First-principles data

Sn on the Se site in stannite CZGeSe [I-42m] (1 in 16) was studied in HSE06, where its calculated electronic gap between occupied and empty levels equals 0.000 eV.
Within r2SCAN, Fr6Ga8Sn [Cm] (far pair) is found to have a calculated electronic gap between occupied and empty levels of 0.000 eV.
Within N12, Ga substituting for Ge (site 6 of 6) in Ge11C [C2] (1 in 22) is found to have a calculated electronic gap between occupied and empty levels of 0.000 eV.
O on the F site (site 2 of 2) in F6 Li1 V1 [C2/m] (2.78% O) was studied in HSE06, where its calculated electronic gap between occupied and empty levels equals 3.237 eV, its total spin magnetic moment of the cell equals 1 μB and its largest atomic spin magnetic moment equals 0.881 μB.
Te on the B site in silver tetracyanoborate [P-43m] (1 in 4) was studied in RS-DDH, where its calculated electronic gap between occupied and empty levels equals 3.688 eV, its total spin magnetic moment of the cell equals 1 μB and its largest atomic spin magnetic moment equals 0.221 μB.
InGa4Te7 [Pmn21] was studied in HSE06 (remark: doubtful: a missing or small moment may come from starting with too little spin, or none), where its calculated electronic gap between occupied and empty levels equals 0.000 eV.
As substituting for S (site 1 of 2) in Cu2Ga2S3Te [C2] (1 in 12) was studied in DSH, where its calculated electronic gap between occupied and empty levels equals 0.000 eV and its largest atomic spin magnetic moment equals 0.253 μB.
Within PBEsol, a neutral Al-on-Sb antisite defect in ordered Ga0.75Al0.25P0.75Sb0.25 [Pmm2] (32-atom cell) (remark: doubtful: the moment doesn't fit the electron count, so bands are partly filled on this k-mesh) is found to have a calculated electronic gap between occupied and empty levels of 0.000 eV.
A neutral vacant Sn site in Br5 Cs1 Sn2 [Fmmm] (32-atom cell) was studied in HSE06, where its calculated electronic gap between occupied and empty levels equals 1.763 eV.
Within HSE06+D3(BJ), As substituting for Te in In2TeSe [P-6m2] (25% As) is found to have a calculated electronic gap between occupied and empty levels of 0.000 eV.
Br on the Te site (site 1 of 3) in ordered HgSe0.5Te0.5 [P3m1] (1 in 9) was studied in HSE06, where its calculated electronic gap between occupied and empty levels equals 0.000 eV.
Si on the Ga site (site 5 of 8) in ordered GaP0.25As0.625Sb0.125 [Pm] (1 in 16) was studied in BEEF-vdW, where its calculated electronic gap between occupied and empty levels equals 0.000 eV.
Within PBEsol, ordered In1.5Ga1.5BAs4 [Pm] is found to have a calculated electronic gap between occupied and empty levels of 0.000 eV.
Br on the Se site (next to 3 Hf) in Hf2 S4 Se2 Zr1 [P3m1] (1 in 8) was studied in DD-r2SCANH, where its calculated electronic gap between occupied and empty levels equals 0.000 eV.
Bi on the Zn site in wurtzite-derived zinc silicon nitride (1 in 8) was studied in PBE0-1/3, where its calculated electronic gap between occupied and empty levels equals 2.470 eV, its total spin magnetic moment of the cell equals 1 μB and its largest atomic spin magnetic moment equals 0.173 μB.
A neutral Si-on-Cr antisite defect in chromium disilicide [Fddd] (36-atom cell) was studied in sX-LDA, where its calculated electronic gap between occupied and empty levels equals 0.000 eV.